Relaxed structures from a DFT study of these cases:
- the sublimation Ga2(C4H7O3)2(Me)4(s) → Ga2(C4H7O3)2(Me)4(g) (C4H7O3 has SMILES COC(=O)C(C)[O-]); molecular crystal
- the sublimation 1/2 Ga2(C4H7O3)2(Me)4(s) → GaC6H13O3(g) (C4H7O3 has SMILES COC(=O)C(C)[O-]); molecular crystal
- gaseous Ga2(C4H7O3)2(Me)4 in the saturated vapor over solid Ga2(C4H7O3)2(Me)4 (C4H7O3 has SMILES COC(=O)C(C)[O-]); molecular crystal
- gaseous GaC6H13O3 in the saturated vapor over solid Ga2(C4H7O3)2(Me)4 (C4H7O3 has SMILES COC(=O)C(C)[O-]); molecular crystal
- gaseous Ga2(C4H7O3)2(Me)4 (C4H7O3 has SMILES COC(=O)C(C)[O-])
- gaseous GaC6H13O3, the monomer of Ga2(C4H7O3)2(Me)4 (C4H7O3 has SMILES COC(=O)C(C)[O-])

They can include metastable forms, forms that only their symmetry keeps from distorting, and reference structures, such as a clean host or a free molecule. Many lattices were held, and may come from another functional.

The crystal (GaC6H13O3), relaxed in rev-vdW-DF2 with the lattice free:
{"group": "P2_1", "cell": {"a": 7.148, "b": 15.891, "c": 7.736, "beta": 91.74}, "sites": [["C", "2a", 0.047, 0.5228, 0.15], ["C", "2a", 0.0631, 0.4185, 0.6802], ["C", "2a", 0.0886, 0.9564, 0.7845], ["C", "2a", 0.108, 0.2385, 0.0191], ["C", "2a", 0.2079, 0.1918, 0.5179], ["C", "2a", 0.2245, 0.9259, 0.9264], ["C", "2a", 0.2517, 0.7148, 0.6605], ["C", "2a", 0.2656, 0.1168, 0.4077], ["C", "2a", 0.3604, 0.2172, 0.6497], ["C", "2a", 0.4271, 0.6745, 0.1279], ["C", "2a", 0.4334, 0.4224, 0.3694], ["C", "2a", 0.4592, 0.96, 0.1351], ["Ga", "2a", 0.0414, 0.7681, 0.7796], ["Ga", "2a", 0.2085, 0.3797, 0.4821], ["H", "2a", 0.0231, 0.2373, 0.898], ["H", "2a", 0.0295, 0.0767, 0.9064], ["H", "2a", 0.0592, 0.4878, 0.6863], ["H", "2a", 0.082, 0.8954, 0.3347], ["H", "2a", 0.0856, 0.1731, 0.5958], ["H", "2a", 0.1224, 0.3946, 0.8035], ["H", "2a", 0.1363, 0.5453, 0.2589], ["H", "2a", 0.1372, 0.4953, 0.0518], ["H", "2a", 0.1491, 0.0987, 0.3192], ["H", "2a", 0.1784, 0.986, 0.6866], ["H", "2a", 0.1786, 0.1774, 0.0369], ["H", "2a", 0.2168, 0.2871, 0.0068], ["H", "2a", 0.2385, 0.6456, 0.6578], ["H", "2a", 0.2537, 0.7376, 0.5259], ["H", "2a", 0.304, 0.0622, 0.4886], ["H", "2a", 0.3047, 0.7027, 0.1883], ["H", "2a", 0.3862, 0.1344, 0.3304], ["H", "2a", 0.3865, 0.7314, 0.724], ["H", "2a", 0.3905, 0.615, 0.0639], ["H", "2a", 0.3913, 0.9265, 0.2402], ["H", "2a", 0.4333, 0.3965, 0.2372], ["H", "2a", 0.4375, 0.4916, 0.3611], ["H", "2a", 0.4394, 0.9002, 0.5609], ["H", "2a", 0.4405, 0.4174, 0.9249], ["H", "2a", 0.472, 0.5175, 0.8174], ["H", "2a", 0.4851, 0.7198, 0.037], ["O", "2a", 0.0054, 0.3862, 0.2861], ["O", "2a", 0.1647, 0.2621, 0.4142], ["O", "2a", 0.2469, 0.8509, 0.9612], ["O", "2a", 0.32, 0.9878, 0.0063], ["O", "2a", 0.4091, 0.2907, 0.6722], ["O", "2a", 0.4325, 0.1524, 0.7397]]}

A free molecule (12 C, 2 Ga, 26 H and 6 O atoms), relaxed in rev-vdW-DF2:
46
pbc="F F F"
H -3.475 -3.939 -2.751
H -4.953 -2.994 -3.184
H -4.472 -3.206 -1.455
H 3.804 3.759 2.562
H 3.142 3.986 4.227
H 2.172 4.466 2.781
H -0.793 0.923 -3.478
H -2.179 -0.058 -4.033
H -0.562 -0.81 -3.828
H 1.657 -1.396 2.98
H 2.395 -0.06 3.908
H 3.12 -0.591 2.354
H -2.304 0.36 -1.575
H 0.351 0.71 2.7
H -1.353 2.269 0.565
H -1.487 2.656 -1.168
H -0.365 3.578 -0.141
H 1.777 1.327 -3.026
H 2.655 0.257 -1.903
H 2.863 2.029 -1.793
H -2.227 -0.307 1.498
H -1.294 -1.132 2.77
H -2.385 -2.071 1.725
H 1.646 -3.203 1.054
H 0.549 -3.898 -0.172
H 1.769 -2.681 -0.646
O -1.93 -2.618 -1.048
O 2.063 2.546 0.972
O -3.371 -1.848 -2.616
O 2.328 2.42 3.217
C -2.29 -1.739 -1.823
C 1.938 1.932 2.026
O -0.413 -0.421 -1.184
O 1.025 0.086 0.831
C -4.115 -3.087 -2.487
C 2.901 3.752 3.186
C -1.266 -0.068 -3.422
C 2.176 -0.431 2.898
C -1.583 -0.397 -1.961
C 1.294 0.555 2.127
C -0.782 2.577 -0.326
C 2.14 1.225 -1.992
C -1.677 -1.23 1.742
C 1.066 -2.982 0.145
Ga 0.662 1.284 -0.704
Ga -0.216 -1.528 0.447

A free molecule (12 C, 2 Ga, 26 H and 6 O atoms), relaxed in rev-vdW-DF2:
46
pbc="F F F"
H 3.835 3.288 3.105
H 2.781 4.44 4.014
H 2.791 4.435 2.207
H -3.628 -3.567 -3.046
H -4.197 -2.537 -4.417
H -4.551 -2.069 -2.708
H -0.453 -0.266 3.647
H 0.413 1.085 4.432
H 1.329 -0.283 3.716
H 1.106 -0.612 -3.461
H -0.262 -1.287 -4.389
H 0.588 -2.293 -3.17
H -0.398 1.74 2.164
H -1.07 0.234 -2.582
H -2.483 1.05 0.112
H -2.603 0.672 1.848
H -3.522 -0.291 0.668
H -0.574 -2.686 2.56
H 0.392 -3.066 1.111
H -1.335 -3.523 1.178
H -0.191 2.546 -0.874
H 0.539 2.102 -2.435
H 1.486 3.029 -1.249
H 3.181 -0.82 -1.817
H 3.922 0.045 -0.441
H 2.953 -1.43 -0.158
O 2.493 2.001 1.219
O -2.389 -2.141 -1.189
O 1.779 2.877 3.182
O -2.598 -1.777 -3.415
C 1.698 2.015 2.152
C -1.973 -1.645 -2.23
O 0.552 0.16 1.194
O -0.083 -0.79 -1.06
C 2.876 3.823 3.115
C -3.829 -2.543 -3.386
C 0.446 0.365 3.603
C 0.234 -1.279 -3.41
C 0.497 1.082 2.251
C -0.716 -0.788 -2.314
C -2.568 0.228 0.84
C -0.603 -2.754 1.462
C 0.744 2.225 -1.36
C 3.037 -0.518 -0.769
Ga -1.056 -1.027 0.649
Ga 1.409 0.552 -0.548

A free molecule (6 C, 1 Ga, 13 H and 3 O atoms), relaxed in rev-vdW-DF2:
23
pbc="F F F"
H -0.385 -2.697 -2.002
H -2.165 -2.789 -2.303
H -1.51 -2.948 -0.626
H 0.456 0.646 3.768
H 0.549 -1.075 3.327
H -0.876 -0.106 2.857
H 3.565 -0.364 1.291
H 3.45 1.41 1.195
H 3.137 0.428 -0.256
H -1.225 2.865 -1.665
H -1.92 1.399 -2.423
H -0.145 1.674 -2.43
H -1.911 1.171 0.041
O 0.184 -1.014 -0.047
O -1.552 -1.032 -1.481
O 0.113 1.635 0.251
C -0.712 -0.408 -0.661
Ga 1.102 0.408 1.291
C -1.384 -2.471 -1.607
C 0.217 -0.085 2.981
C 3.009 0.468 0.836
C -1.071 1.794 -1.848
C -0.927 1.094 -0.49
